Computed values

Q: What does r²SCAN-D4//ωB97X-D3(BJ) give for the gas-phase dissociative electron attachment e⁻ + GeCl2(OiPr) → GeCl2 + OiPr⁻ (remark: not checked against measurements)?
A: The minimum energy thermochemically required for the reaction at 0 K is 0.14 eV.

Task: estimate the ωB97M-V//PBE0-D3(BJ) result for the gas-phase reaction Si(NEt2)(OMe)3 → Si(NHEt)(OMe)3 + C2H4 (remark: not checked against measurements).
Answer: enthalpy of activation at 298 K (one step) 285.0 kJ/mol, one-step Gibbs energy of the transition state relative to the reactants at 298 K and 1 bar 287 kJ/mol, one-step Gibbs energy of the transition state relative to the reactants at 500 K and 1 bar 288 kJ/mol and one-step Gibbs energy of the transition state relative to the reactants at 700 K and 1 bar 288 kJ/mol

Task: estimate the HISS result for V_O defect in the interface region of SiO2 on Si(001) (0.0 Å into the Si from interface 1, total charge 0, reaction: Si-Si + H2 → Si-H + H-Si) (remark: one path at one site in one model; the products have a lower arrangement; not checked against measurements).
Answer: energy of the transition state relative to the final state 1.91 eV

Q: What does HISS give for one added water molecule (whole or as two hydroxyls) in amorphous In-Ga oxide (In:Ga = 1:2) (at a site beside a void where it rests at charge 0 as two hydroxyls, with O bonded to Ga at 1.84 Å, Ga at 1.94 Å, and O bonded to Ga at 1.93 Å, Ga at 2.01 Å, Fermi level at the conduction band minimum, against water vapour) (remark: a learned potential made the glass; not checked against measurements, and a related check on crystals missed; without dispersion; one site in one model)?
A: The formation energy in charge state 0 is -1.12 eV.

Task: estimate the DFT (r2SCAN) result for V_O defect in the interface region of Si4O5N2 on Si(001) (0.3 Å into the amorphous Si4O5N2 from interface 1, total charge 0, reaction: Si-Si + NH3 → Si-NH2 + H-Si) (remark: one path at one site in one model; an end point may not be fully relaxed; not checked against measurements).
Answer: reaction energy ΔE_r (E_FS − E_IS) -0.70 eV

Q: What does r²SCAN+rVV10 on r²SCAN geometries give for interstitial Ru in amorphous LaAlO3 (q = 0, mean over supercells) (remark: not checked against measurements; a learned potential made the glass)?
A: The E_m for migration 10 Å away from the lowest-energy site is 2.42 eV.

Task: estimate the PBEsol on HSE06 geometries result for the Tc_i defect in silicon (Si) (charge 0, spin 1/2, about D2d symmetry, nucleus: Si with 4 Si at 2.35 to 2.39 Å and 1 Tc at 2.74 Å, 2.74 Å from the atom with the most spin, mean of 4 alike) (remark: not a gapped ground state in this method; sensitive to the k-mesh).
Answer: spin density integrated over the atom's Voronoi cell 0.011 electrons

Task: estimate the optB88-vdW//r²SCAN+rVV10 result for the reaction [C6H6N]* + MoCl5 → Cl* + [C6H6N]MoCl4 at a full inhibitor layer of aniline (bound by aniline → C6H6N* + ½ H2; 4.5 per nm²) on clean TiN(100) surface (1.78 nm² supercell) (remark: not checked against measurements; other bonds change too).
Answer: reaction energy between isolated reactants and isolated products -0.24 eV

Q: What does harmonic transition-state theory on RPBE//rev-vdW-DF2 give for the reaction BOCH(CH2N(CH3)2)(CH3)* → dmap* + B* on Ni(111) (dmap: 1-dimethylamino-2-propoxide)?
A: The 200 °C forward rate constant, log10(k/s⁻¹) is -14.9, the 300 °C forward rate constant, log10(k/s⁻¹) is -10.1, the 400 °C forward rate constant, log10(k/s⁻¹) is -6.7 and the common logarithm of the rate constant of the back reaction in s⁻¹ per site, at 300 °C and unit coverages is 5.1.

Q: What does r²SCAN+rVV10//rev-vdW-DF2 give for the elementary step CH3CHCH2* + * → CH3CHCH* + H* on W(110) (remark: the same calculation in rev-vdW-DF2 missed its lab check)?
A: The transition-state energy relative to the adsorbed reactant is 0.30 eV and the E_TS relative to the gas-phase reactant is -1.89 eV.

Q: What does LAK on r²SCAN geometries give for an O atom (bonded to 3 Ga; 2.80 Å from the defect) at interstitial H (charge +1; as a hydroxyl; nearest metals Ga at 2.5 Å, Ga at 2.7 Å, Ga at 2.8 Å, Ga at 2.8 Å and Ga at 2.8 Å) in amorphous Ga2O3 (remark: such values missed their lab check; a learned potential made the glass)?
A: The ¹⁷O quadrupole coupling constant (C_Q) is 5.30 MHz.

Task: estimate the r²SCAN ΔSCF result for an O atom (neighbours Ga at 2.02 Å (which has 4 O), Zn at 2.03 Å (4 O), In at 2.14 Å (5 O), In at 2.15 Å (5 O); 2.39 Å from the defect) at an O vacancy (charge 0; the missing O was bonded to 1 In, 1 Ga and 2 Zn; nearest metals Ga at 1.7 Å, In at 1.8 Å, Zn at 1.9 Å, Zn at 2.8 Å and Zn at 2.9 Å) in amorphous In-Ga-Zn oxide (In:Ga:Zn = 5:1:6) (remark: not checked against measurements; a learned potential made the glass).
Answer: O 1s core-level binding energy shift relative to the O average in the defect-free film 0.46 eV